First-principles data

Within DFT (r2SCAN), amorphous silicon aluminum yttrium oxide (Si0.74Al0.18Y0.08O1.87) (remark: a learned potential made the glass) is found to have a static dielectric constant of 5.135.
a-Si22.8O61.4Ca15.7 was studied in r²SCAN+rVV10 (remark: a learned potential made the glass), where its mean Born charge (Ca) equals 2.34 e, its mean Born charge (O) equals -1.75 e and its mean Born charge (Si) equals 3.09 e.
a-B0.732C0.171N0.098:H (18 at.% H, density 1.770 g/cm³) was studied in r²SCAN+rVV10 (remark: a learned potential made the glass), where its Young's modulus equals 144.792 GPa, its mean coordination equals 4.571, its mean bond length equals 1.695 Å, its formation energy equals 0.025 eV/atom and its pressure equals -1.810 GPa.
amorphous As36Ge5Se59 was studied in r²SCAN+rVV10 (remark: a learned potential made the glass), where its density equals 4.370 g/cm³, its Young's modulus equals 15.304 GPa, its mean coordination equals 2.460, its mean bond length equals 2.421 Å and its formation energy equals -0.069 eV/atom.
a-Te-As-Se (35 at.% As and 5 at.% Se, balance Te) was studied in r²SCAN+rVV10 (remark: a learned potential made the glass), where its harmonic heat capacity (100 K) equals 0.184 J/(g K), its harmonic heat capacity (150 K) equals 0.208 J/(g K), its harmonic heat capacity (200 K) equals 0.218 J/(g K), its harmonic heat capacity (250 K) equals 0.223 J/(g K), its harmonic heat capacity (300 K) equals 0.226 J/(g K) and its harmonic heat capacity (400 K) equals 0.229 J/(g K).
amorphous indium silicon germanium oxide (In0.72Si0.22Ge0.06O1.64) was studied in r²SCAN+rVV10 (remark: a learned potential made the glass), where its harmonic heat capacity (500 K) equals 0.484 J/(g K) and its harmonic heat capacity (600 K) equals 0.502 J/(g K).
amorphous Nb57Ti43 oxide was studied in r²SCAN+rVV10 (remark: a learned potential made the glass), where its harmonic heat capacity (100 K) equals 0.213 J/(g K), its harmonic heat capacity (150 K) equals 0.331 J/(g K), its harmonic heat capacity (200 K) equals 0.424 J/(g K), its harmonic heat capacity (250 K) equals 0.493 J/(g K), its harmonic heat capacity (300 K) equals 0.545 J/(g K) and its harmonic heat capacity (400 K) equals 0.613 J/(g K).
Within r²SCAN+rVV10, amorphous silicon sodium aluminum oxide (Si0.71Na0.19Al0.1O1.665) (remark: a learned potential made the glass; the cells have voids) is found to have a mean Born charge (Al) of 2.54 e, a mean Born charge (Na) of 1.09 e, a mean Born charge (O) of -1.60 e and a mean Born charge (Si) of 3.08 e.